1. Mn at the Σ3 (112)[1-10] CTB in BCC Mo, sitting substitutionally on Mo positions, solute excess counted as 1.37 solute atoms per nm²: LDA + Landauer transport (remark: the same calculation in r2SCAN missed its lab check on pure metals' clean boundaries; the functionals differ widely on the added resistance; what a magnetic solute adds depends strongly on the functional; the functionals differ on the solute's moment; may not be converged) additional specific resistance due to the solute 0.023 fΩ m², specific resistance (resistance × area) 0.661 fΩ m², mean electron reflection probability 45.4 %, Landauer conductance per unit cross-sectional area 0.6862 ×10¹⁵ S/m²
2. interstitial-site O at the 77° asymmetric boundary joining (9 -5 -4 -3) and (-3 8 -5 -7) grain surfaces in Ru (hcp), site 2 of 116, sorted from most to least stable with an ML potential, 1.09 solute atoms nm⁻²: PBEsol + Landauer transport (remark: the same calculation in r2SCAN missed its lab check on pure metals' clean boundaries) additional specific resistance due to the solute 0.049 fΩ m², specific resistance (resistance × area) 0.755 fΩ m², mean electron reflection probability for incidence from the (9 -5 -4 -3) grain 52.7 %, mean electron reflection probability for incidence from the (-3 8 -5 -7) grain 56.2 %, Landauer conductance per unit cross-sectional area 0.7215 ×10¹⁵ S/m²
3. Zn at the Σ9 (221)[1-10] symmetric tilt grain boundary in fcc Cu, substituting for Cu, 1.3 solute atoms per nm²: LAK + Landauer transport (remark: the same calculation in r2SCAN missed its lab check on pure metals' clean boundaries; may not be converged) additional specific resistance due to the solute -0.006 fΩ m², specific resistance (resistance × area) 0.249 fΩ m², mean electron reflection probability 22.1 %, Landauer conductance per unit cross-sectional area 0.8870 ×10¹⁵ S/m²